Task: estimate the PBE+D3(BJ) result for trigonal vanadium disulfide [No. 164].
Answer: density of states within about 0.2 eV of the Fermi level 0.685 states/eV per atom and mean Fermi velocity 3.408 10⁵ m/s

Task: estimate the DFT (PBE) result for the (010) face of orthorhombic CoNiGeSi [No. 26] (11.6 Å slab).
Answer: density of states within about 0.2 eV of the Fermi level 0.370 states/eV per atom

Q: What does DFT (PBEsol) give for the (100) face of monoclinic tantalum tungsten silicide TaW2Si6 [No. 12] (11.9 Å slab)?
A: The density of states within about 0.2 eV of the Fermi level is 0.503 states/eV per atom.

Q: What does AM05 give for tetragonal Mg-Ti-Cu compound MgTiCu2 [No. 123]?
A: The density of states within about 0.2 eV of the Fermi level is 0.763 states/eV per atom, the spin polarisation near the Fermi level is 13.43 % and the largest spin moment on one atom is 0.288 μB.

Q: What does DFT (PBE) give for the (001) surface of Fe3Ni4 [C2/m] (17.4 Å film)?
A: The density of states within about 0.2 eV of the Fermi level is 0.992 states/eV per atom, the spin polarisation near the Fermi level is -65.60 % and the largest spin moment on one atom is 2.678 μB.

Task: estimate the DFT-LDA result for a sheet of VSnSe4 [P2/m] (1 layer).
Answer: density of states within about 0.2 eV of the Fermi level 0.492 states/eV per atom, spin polarisation near the Fermi level 43.69 % and largest spin moment on one atom 0.904 μB

Task: estimate the DFT (r2SCAN) result for the (100) face of monoclinic Hf3CN2 [No. 12] (14.6 Å slab).
Answer: density of states within about 0.2 eV of the Fermi level 0.351 states/eV per atom

Q: What does revPBE give for the (010) face of orthorhombic La-Au compound LaAu [No. 63] (11.4 Å slab)?
A: The density of states within about 0.2 eV of the Fermi level is 1.100 states/eV per atom.

Task: estimate the DFT (r2SCAN) result for the (100) face of tetragonal tantalum selenide Ta2Se [No. 129] (5.0 Å slab).
Answer: density of states within about 0.2 eV of the Fermi level 0.550 states/eV per atom

Q: What does DFT (r2SCAN) give for the (010) face of orthorhombic zirconium ruthenium silicide ZrRuSi2 [No. 26] (14.1 Å slab)?
A: The density of states within about 0.2 eV of the Fermi level is 0.578 states/eV per atom.

Q: What does DFT (PBE) give for orthorhombic Nb-W compound NbW3 [No. 65]?
A: The density of states within about 0.2 eV of the Fermi level is 0.401 states/eV per atom and the mean Fermi velocity is 7.535 10⁵ m/s.

Q: What does DFT (PBE) give for the (111) surface of L12 ZnPt3 [Pm-3m] (4.5 Å film)?
A: The density of states within about 0.2 eV of the Fermi level is 1.147 states/eV per atom.

Task: estimate the optB86b-vdW result for rhombohedral lead cadmium telluride PbCdTe2 [No. 166].
Answer: density of states within about 0.2 eV of the Fermi level 0.122 states/eV per atom

Task: estimate the PBE+D3(BJ) result for a slab model of the (110) surface of Sr-Hg compound SrHg (~8 Å thick).
Answer: density of states within about 0.2 eV of the Fermi level 0.922 states/eV per atom

Q: What does DFT (PBE) give for the (010) surface of Ta2AsP [Imm2] (6.8 Å film)?
A: The density of states within about 0.2 eV of the Fermi level is 0.514 states/eV per atom.

Q: What does DFT (PBEsol) give for the (100) face of tetragonal titanium niobium oxide TiNbO4 [No. 119] (7.8 Å slab)?
A: The density of states within about 0.2 eV of the Fermi level is 0.187 states/eV per atom.

Q: What does DFT-LDA give for the (11-20) surface of Si3CGe2 [P3m1] (9.1 Å film)?
A: The density of states within about 0.2 eV of the Fermi level is 0.166 states/eV per atom.

Task: estimate the DFT (PBE) result for a slab model of the (11-20) surface of lithium (thickness ≈ 8 Å, Y substituted for the outermost Li).
Answer: density of states within about 0.2 eV of the Fermi level 1.398 states/eV per atom

Task: estimate the WC result for monoclinic Pt-Au compound PtAu5 [No. 12].
Answer: density of states within about 0.2 eV of the Fermi level 0.347 states/eV per atom

Q: What does DFT (PBE) give for the (0001) face of CrSi2-type tantalum digermanide (11.2 Å slab)?
A: The density of states within about 0.2 eV of the Fermi level is 0.715 states/eV per atom.

Q: What does DFT (PBE) give for the (110) surface of tetragonal LaC2 [I4/mmm] (8.4 Å film)?
A: The density of states within about 0.2 eV of the Fermi level is 0.335 states/eV per atom.

Q: What does DFT (PBEsol) give for orthorhombic K-Au compound K2Au3 [No. 71]?
A: The density of states within about 0.2 eV of the Fermi level is 0.208 states/eV per atom.

Q: What does LDA (VWN) give for the (0001) face of 4H-copper (10.3 Å slab)?
A: The density of states within about 0.2 eV of the Fermi level is 0.328 states/eV per atom.

Q: What does DFT-LDA give for an ultrathin sheet of trigonal Ge2PbC3 [No. 156] (1-layer slab)?
A: The density of states within about 0.2 eV of the Fermi level is 0.174 states/eV per atom.

Q: What does DFT-LDA give for a (111) film of Co (about 8 Å thick, with Rh for the outermost Co)?
A: The density of states within about 0.2 eV of the Fermi level is 1.568 states/eV per atom, the spin polarisation near the Fermi level is -27.00 % and the largest spin moment on one atom is 1.772 μB.

Task: estimate the BLYP result for the (001) surface of rock-salt LaSe [Fm-3m] (12.2 Å film).
Answer: density of states within about 0.2 eV of the Fermi level 0.695 states/eV per atom

Q: What does DFT (PBE) give for the (11-20) face of rhombohedral scandium tantalum carbide ScTaC2 [No. 166] (4.8 Å slab)?
A: The density of states within about 0.2 eV of the Fermi level is 0.474 states/eV per atom.

Q: What does DFT (PBE) give for tetragonal lanthanum iridium silicide LaIrSi3 [No. 107]?
A: The density of states within about 0.2 eV of the Fermi level is 0.327 states/eV per atom.

Task: estimate the DFT (PBE) result for the (11-20) surface of TaNbN2 [P-6m2] (8.8 Å film).
Answer: density of states within about 0.2 eV of the Fermi level 0.488 states/eV per atom

Task: estimate the DFT-LDA result for the (111) face of cubic Y-Sn compound YSn3 [No. 221] (5.3 Å slab) (remark: doubtful).
Answer: density of states within about 0.2 eV of the Fermi level 0.526 states/eV per atom

Q: What does DFT (PBE) give for the (100) face of orthorhombic ordered Hf0.5Zr0.5N [No. 59] (9.4 Å slab)?
A: The density of states within about 0.2 eV of the Fermi level is 0.518 states/eV per atom.

Q: What does DFT (PBEsol) give for the (001) surface of IrPt4 [I4/m] (5.9 Å film)?
A: The density of states within about 0.2 eV of the Fermi level is 1.824 states/eV per atom.